First-principles data

Within HSE06 on r²SCAN geometries, an O atom (bonded to 1 In, 1 Ga and 1 Zn; 3.41 Å from the defect) at an O vacancy holding one H (charge +1; as H on metal; the missing O was bonded to 1 In, 1 Ga and 1 Zn; nearest metals Ga at 2.1 Å, Zn at 2.1 Å, In at 2.7 Å, Ga at 2.7 Å and Zn at 3.1 Å) in amorphous In-Ga-Zn oxide (In:Ga:Zn = 1:4:1) (remark: such values missed their lab check; a learned potential made the glass) is found to have a C_Q (e²qQ/h) of ¹⁷O of 4.65 MHz.
Within HSE06 on r²SCAN geometries, an O atom (bonded to 2 Ga and 1 Zn; 3.27 Å from the defect) at an O vacancy (charge +2; the missing O was bonded to 1 Ga and 3 Zn; nearest metals Zn at 2.2 Å, Ga at 2.3 Å, Zn at 2.5 Å, Zn at 2.6 Å and Ga at 3.1 Å) in amorphous In-Ga-Zn-O (In:Ga:Zn = 1:3:6) (remark: such values missed their lab check; a learned potential made the glass; includes a lasting rearrangement of the glass) is found to have a C_Q (e²qQ/h) of ¹⁷O of 4.66 MHz.
An O atom (bonded to 1 In and 2 Zn; 3.66 Å from the defect) at interstitial H (charge +1; as a hydroxyl; nearest metals Zn at 2.6 Å, Ga at 2.8 Å, In at 2.8 Å, In at 2.8 Å and Ga at 2.9 Å) in amorphous In-Ga-Zn-O (In:Ga:Zn = 2:1:3) was studied in r²SCAN (remark: such values missed their lab check; a learned potential made the glass; includes a lasting rearrangement of the glass), where its C_Q (e²qQ/h) of ¹⁷O equals 5.12 MHz and its quadrupolar asymmetry equals 0.50.
An O atom (bonded to 3 In at 2.05 to 2.08 Å) in amorphous In-Ga-Zn-O (In:Ga:Zn = 5:1:6) (undefected host, quenched structure no. 5) was studied in r²SCAN with semicore states (remark: such values missed their lab check; a learned potential made the glass), where its C_Q (e²qQ/h) of ¹⁷O equals 5.23 MHz.
An O atom (bonded to 1 Ga and 3 Zn at 1.82 to 2.19 Å) in a-Ga-Zn-O (cation ratio Ga:Zn = 1:2) (undefected host, quenched structure no. 4) was studied in r²SCAN with semicore states (remark: such values missed their lab check; a learned potential made the glass), where its C_Q (e²qQ/h) of ¹⁷O equals -2.53 MHz.
Within r²SCAN with semicore states, an O atom (bonded to 4 In at 2.09 to 2.26 Å) in a-In-Zn-O (cation ratio In:Zn = 5:1) (undefected host, quenched structure no. 5) (remark: such values missed their lab check; a learned potential made the glass; the sign means little, as η is near 1) is found to have a C_Q (e²qQ/h) of ¹⁷O of -1.78 MHz.
Within LAK on r²SCAN geometries, an O atom (bonded to 2 Ga and 1 Zn; 3.92 Å from the defect) at an O vacancy holding two H (charge 0; as two H on metals; the missing O was bonded to 2 Ga and 1 Zn; nearest metals Ga at 1.7 Å, Ga at 1.9 Å, Zn at 2.0 Å, Zn at 3.0 Å and Ga at 3.1 Å) in a-Ga-Zn-O (cation ratio Ga:Zn = 2:1) (remark: such values missed their lab check; a learned potential made the glass) is found to have a C_Q (e²qQ/h) of ¹⁷O of 3.11 MHz.
Within HSE06 on r²SCAN geometries, an O atom (bonded to 2 In and 2 Zn; 2.80 Å from the defect) at an O vacancy with one H 3.5 Å away (charge -1; as H on metal; the missing O was bonded to 1 In and 3 Zn; the metals nearest to the vacant site are Zn at 1.5 Å, Zn at 2.0 Å, Zn at 2.1 Å, In at 2.1 Å and In at 3.5 Å) in amorphous In-Zn oxide (In:Zn = 1:3) (remark: such values missed their lab check; a learned potential made the glass; it may ionize in a larger cell; metals trap two of the electrons, and in HSE06 such forms are almost never as stable as charge +1) is found to have a C_Q (e²qQ/h) of ¹⁷O of 4.29 MHz.
Within LAK on r²SCAN geometries, an O atom (bonded to 1 In and 2 Ga; 3.07 Å from the defect) (the higher in coupling of 2 such) at interstitial H (charge -1; as H on metal; nearest metals Ga at 1.5 Å, In at 2.3 Å, Ga at 3.2 Å, In at 3.3 Å and Ga at 3.3 Å) in a-In-Ga-O (cation ratio In:Ga = 1:1) (remark: such values missed their lab check; a learned potential made the glass; usually not the lowest form at this charge) is found to have a C_Q (e²qQ/h) of ¹⁷O of 4.78 MHz.
Within r²SCAN, an O atom (bonded to 1 In and 2 Ga; 1.86 Å from the defect) at an O vacancy holding two H (charge +2; as one H on metal and a hydroxyl; the missing O was bonded to 2 Ga; nearest metals Ga at 1.8 Å, Ga at 2.0 Å, Ga at 2.7 Å, In at 3.3 Å and In at 3.5 Å) in a-In-Ga-O (cation ratio In:Ga = 1:2) (remark: such values missed their lab check; a learned potential made the glass) is found to have a C_Q (e²qQ/h) of ¹⁷O of 4.17 MHz and a quadrupolar asymmetry of 0.54.
Within r²SCAN, an O atom (bonded to 1 In and 2 Ga; 3.21 Å from the defect) at interstitial H (charge -1; as a hydroxyl; nearest metals In at 2.6 Å, In at 2.6 Å, In at 2.8 Å, In at 2.9 Å and In at 3.3 Å) in a-In-Ga-O (cation ratio In:Ga = 2:1) (remark: such values missed their lab check; a learned potential made the glass; metals trap two of the electrons, and in HSE06 such forms are almost never as stable as charge +1) is found to have a C_Q (e²qQ/h) of ¹⁷O of 4.86 MHz and a quadrupolar asymmetry of 0.60.
Within r²SCAN, an O atom (bonded to 2 In and 1 Zn; to 3 In and 1 Zn without the defect; 3.45 Å from the defect) at interstitial H (charge -1; as a hydroxyl; nearest metals In at 2.6 Å, Zn at 2.8 Å, In at 2.8 Å, In at 2.9 Å and In at 3.0 Å) in amorphous In-Ga-Zn-O (In:Ga:Zn = 3:1:1) (remark: such values missed their lab check; a learned potential made the glass; it may ionize in a larger cell; metals trap two of the electrons, and in HSE06 such forms are almost never as stable as charge +1; includes a lasting rearrangement of the glass) is found to have a C_Q (e²qQ/h) of ¹⁷O of 2.08 MHz and a quadrupolar asymmetry of 0.18.
An O atom (bonded to 2 In, 1 Ga and 1 Zn at 1.89 to 2.24 Å) in amorphous In-Ga-Zn-O (In:Ga:Zn = 2:3:1) (undefected host, quenched structure no. 4) was studied in LAK on r²SCAN geometries (remark: such values missed their lab check; a learned potential made the glass), where its C_Q (e²qQ/h) of ¹⁷O equals 2.79 MHz.
Within LAK on r²SCAN geometries, an O atom (bonded to 2 In and 1 Zn; 3.43 Å from the defect) at an O vacancy holding one H (charge -1; as H on metal; the missing O was bonded to 3 In and 1 Zn; nearest metals In at 1.8 Å, In at 2.3 Å, Zn at 2.7 Å, In at 3.7 Å and In at 3.8 Å) in amorphous In-Zn oxide (In:Zn = 2:1) (remark: such values missed their lab check; a learned potential made the glass; it may ionize in a larger cell; metals trap two of the electrons, and in HSE06 such forms are almost never as stable as charge +1) is found to have a C_Q (e²qQ/h) of ¹⁷O of 4.56 MHz.
Within LAK on r²SCAN geometries, an O atom (bonded to 3 In and 1 Zn; 3.19 Å from the defect) at an O vacancy holding one H (charge +1; as H on metal; the missing O was bonded to 2 In and 2 Zn; nearest metals Zn at 2.0 Å, In at 2.1 Å, Zn at 2.1 Å, In at 2.5 Å and Zn at 2.9 Å) in amorphous In-Zn oxide (In:Zn = 1:2) (remark: such values missed their lab check; a learned potential made the glass) is found to have a C_Q (e²qQ/h) of ¹⁷O of -3.25 MHz.
Within HSE06 on r²SCAN geometries, an O atom (bonded to 4 In; 3.04 Å from the defect) at an O vacancy (charge 0; the missing O was bonded to 2 In and 1 Ga; nearest metals Ga at 1.5 Å, In at 1.6 Å, In at 2.3 Å, In at 3.2 Å and In at 3.5 Å) in amorphous In-Ga-Zn-O (In:Ga:Zn = 10:1:1) (remark: such values missed their lab check; a learned potential made the glass) is found to have a C_Q (e²qQ/h) of ¹⁷O of -1.72 MHz.
Within r²SCAN, an O atom (bonded to 2 Ga and 1 Zn; 2.73 Å from the defect) at interstitial H (charge +1; as a hydroxyl; nearest metals Ga at 2.3 Å, Zn at 2.3 Å, Ga at 2.6 Å, Ga at 2.7 Å and Ga at 2.8 Å) in a-Ga-Zn-O (cation ratio Ga:Zn = 5:1) (remark: such values missed their lab check; a learned potential made the glass; includes a lasting rearrangement of the glass) is found to have a C_Q (e²qQ/h) of ¹⁷O of -2.95 MHz and a quadrupolar asymmetry of 0.52.
An O atom (bonded to 3 In; 3.34 Å from the defect) at interstitial H (charge +1; as a hydroxyl; nearest metals Ga at 2.5 Å, In at 2.7 Å, Zn at 2.8 Å, Ga at 3.1 Å and In at 3.1 Å) in amorphous In-Ga-Zn oxide (In:Ga:Zn = 3:2:1) was studied in LAK on r²SCAN geometries (remark: such values missed their lab check; a learned potential made the glass; includes a lasting rearrangement of the glass), where its C_Q (e²qQ/h) of ¹⁷O equals 3.33 MHz.
An O atom (bonded to 2 Ga and 1 Zn at 1.81 to 2.27 Å) in a-Ga-Zn-O (cation ratio Ga:Zn = 1:1) (undefected host, quenched structure no. 7) was studied in LAK on r²SCAN geometries (remark: such values missed their lab check; a learned potential made the glass; the sign means little, as η is near 1), where its C_Q (e²qQ/h) of ¹⁷O equals 4.24 MHz.
An O atom (bonded to 1 In and 2 Ga; 3.23 Å from the defect) at an O vacancy (charge +2; the missing O was bonded to 3 In; nearest metals In at 2.4 Å, In at 2.6 Å, In at 2.8 Å, In at 2.8 Å and Ga at 2.9 Å) in a-In-Ga-O (cation ratio In:Ga = 3:1) was studied in LAK on r²SCAN geometries (remark: such values missed their lab check; a learned potential made the glass), where its C_Q (e²qQ/h) of ¹⁷O equals 5.78 MHz.
An O atom (bonded to 4 In at 2.03 to 2.32 Å) in amorphous In-Zn oxide (In:Zn = 1:1) (defect-free, quenched sample 6) was studied in LAK on r²SCAN geometries (remark: such values missed their lab check; a learned potential made the glass), where its C_Q (e²qQ/h) of ¹⁷O equals -4.27 MHz.
An O atom (bonded to 4 In; 2.83 Å from the defect) at an O vacancy holding two H (charge +2; as one H on metal and a hydroxyl; the missing O was bonded to 4 In; nearest metals In at 2.1 Å, In at 2.1 Å, In at 2.4 Å, In at 2.6 Å and In at 3.5 Å) in amorphous In2O3 was studied in HSE06 on r²SCAN geometries (remark: such values missed their lab check; a learned potential made the glass), where its C_Q (e²qQ/h) of ¹⁷O equals 1.48 MHz.
An O atom (neighbours Ga at 1.82 Å (which has 3 O), Ga at 1.91 Å (4 O), Zn at 1.96 Å (4 O); 2.69 Å from the defect) at an O vacancy with one H 2.2 Å away (charge -1; as H on metal; the missing O was bonded to 3 Ga; the metals nearest to the vacant site are Ga at 1.6 Å, Ga at 1.6 Å, Ga at 2.5 Å, Ga at 3.2 Å and Ga at 3.3 Å) in amorphous In-Ga-Zn-O (In:Ga:Zn = 1:3:2) was studied in HSE06 on r²SCAN geometries (remark: such values missed their lab check; a learned potential made the glass; metals trap two of the electrons, and in HSE06 such forms are almost never as stable as charge +1), where its C_Q (e²qQ/h) of ¹⁷O equals 4.04 MHz and its quadrupolar asymmetry equals 0.48.
Within r²SCAN, an O atom (bonded to 2 Ga; 2.90 Å from the defect) at an O vacancy with one H 2.3 Å away (charge -1; as H on metal; the missing O was bonded to 3 Ga; the metals nearest to the vacant site are Ga at 1.0 Å, Ga at 1.7 Å, Ga at 3.0 Å, Ga at 3.5 Å and Ga at 3.6 Å) in amorphous Ga2O3 (remark: such values missed their lab check; a learned potential made the glass; metals trap two of the electrons; includes a lasting rearrangement of the glass) is found to have a C_Q (e²qQ/h) of ¹⁷O of -4.98 MHz and a quadrupolar asymmetry of 0.82.
An O atom (bonded to 1 In, 2 Ga and 1 Zn; 2.41 Å from the defect) at an O vacancy holding two H (charge 0; as two H on metals; the missing O was bonded to 2 In, 1 Ga and 1 Zn; nearest metals Zn at 2.1 Å, In at 2.2 Å, Ga at 2.3 Å, In at 2.4 Å and In at 3.3 Å) in amorphous In-Ga-Zn-O (In:Ga:Zn = 1:2:1) was studied in HSE06 on r²SCAN geometries (remark: such values missed their lab check; a learned potential made the glass; the sign means little, as η is near 1), where its C_Q (e²qQ/h) of ¹⁷O equals -2.97 MHz.
An O atom (bonded to 3 Ga; 2.64 Å from the defect) at an O vacancy with two H 3.9 and 4.1 Å away (charge 0; as two H on metals; the missing O was bonded to 3 Ga; the metals nearest to the vacant site are Ga at 2.1 Å, Ga at 2.1 Å, Ga at 2.8 Å, Ga at 2.9 Å and Ga at 2.9 Å) in a-In-Ga-O (cation ratio In:Ga = 1:5) was studied in LAK on r²SCAN geometries (remark: such values missed their lab check; a learned potential made the glass; includes a lasting rearrangement of the glass), where its C_Q (e²qQ/h) of ¹⁷O equals 4.28 MHz.
An O atom (of a hydroxyl; neighbours Zn at 2.08 Å (which has 5 O), In at 2.16 Å (6 O); H at 0.976 Å; 0.98 Å from the defect) at interstitial H (charge +1; as a hydroxyl; nearest metals In at 2.4 Å, In at 2.4 Å, Ga at 2.4 Å, Zn at 2.6 Å and Zn at 3.2 Å) in amorphous In-Ga-Zn-O (In:Ga:Zn = 3:1:2) was studied in HSE06 on r²SCAN geometries (remark: such values missed their lab check; a learned potential made the glass; the sign means little, as η is near 1), where its C_Q (e²qQ/h) of ¹⁷O equals 6.04 MHz and its quadrupolar asymmetry equals 0.92.
Within LAK on r²SCAN geometries, an O atom (bonded to 2 In and 1 Ga; 3.04 Å from the defect) at an O vacancy with one H 2.2 Å away (charge -1; as H on metal; the missing O was bonded to 2 In and 1 Ga; the metals nearest to the vacant site are In at 1.4 Å, In at 1.9 Å, Ga at 2.9 Å, Zn at 3.0 Å and Ga at 3.1 Å) in low-density non-crystalline InGaZnO4 (mass density 5.53 g/cm³) (remark: such values missed their lab check; a learned potential made the glass; it may ionize in a larger cell; metals trap two of the electrons, and in HSE06 such forms are almost never as stable as charge +1) is found to have a C_Q (e²qQ/h) of ¹⁷O of 5.27 MHz.
An O atom (bonded to 1 In and 3 Zn; 3.94 Å from the defect) at an O vacancy (charge +2; the missing O was bonded to 2 In and 2 Zn; nearest metals Zn at 2.3 Å, Zn at 2.4 Å, In at 2.4 Å, In at 2.7 Å and Zn at 2.9 Å) in a-In-Zn-O (cation ratio In:Zn = 1:5) was studied in LAK on r²SCAN geometries (remark: such values missed their lab check; a learned potential made the glass), where its C_Q (e²qQ/h) of ¹⁷O equals -3.19 MHz.
An O atom (bonded to 1 Ga and 3 Zn; 3.98 Å from the defect) at interstitial H (charge -1; as a hydroxyl; nearest metals Ga at 2.4 Å, Ga at 2.6 Å, Ga at 2.6 Å, Zn at 2.7 Å and Zn at 2.8 Å) in amorphous In-Ga-Zn oxide (In:Ga:Zn = 1:1:4) was studied in r²SCAN (remark: such values missed their lab check; a learned potential made the glass; it may ionize in a larger cell; metals trap two of the electrons, and in HSE06 such forms are almost never as stable as charge +1; includes a lasting rearrangement of the glass), where its C_Q (e²qQ/h) of ¹⁷O equals 2.36 MHz and its quadrupolar asymmetry equals 0.63.
Within HSE06 on r²SCAN geometries, an O atom (bonded to 3 In and 1 Zn; to 4 In and 1 Zn without the defect; 3.33 Å from the defect) at an O vacancy holding two H (charge +2; as one H on metal and a hydroxyl; the missing O was bonded to 2 In and 2 Zn; nearest metals In at 1.9 Å, Zn at 2.1 Å, Zn at 2.2 Å, In at 2.6 Å and Zn at 3.7 Å) in amorphous In-Ga-Zn-O (In:Ga:Zn = 5:1:3) (remark: such values missed their lab check; a learned potential made the glass) is found to have a C_Q (e²qQ/h) of ¹⁷O of 3.12 MHz.
An O atom (bonded to 1 In, 1 Ga and 1 Zn at 1.83 to 2.11 Å) in amorphous In-Ga-Zn oxide (In:Ga:Zn = 2:1:2) (defect-free, quenched sample 6) was studied in LAK on r²SCAN geometries (remark: such values missed their lab check; a learned potential made the glass), where its C_Q (e²qQ/h) of ¹⁷O equals 4.11 MHz.